With HSE06, we obtain for a complex of a carbon substitutional on oxygen and a scandium substitutional on hafnium in m-HfO2 (charge +1, spin 1, on the O site with 3 Hf at a mean 2.08 Å, about C1 symmetry, nucleus: O with 3 Hf at 2.05 to 2.12 Å, 2.74 Å from the atom with the most spin) (remark: the ground state is unsure) a smallest-magnitude principal value of the ¹⁷O hyperfine tensor of -3.86 MHz, a ¹⁷O principal hyperfine coupling constant (middle by magnitude) of -4.01 MHz, a principal component of A(¹⁷O) with the largest absolute value of -15.6 MHz and a core-polarisation term of the isotropic ¹⁷O HFCC of 3.06 MHz.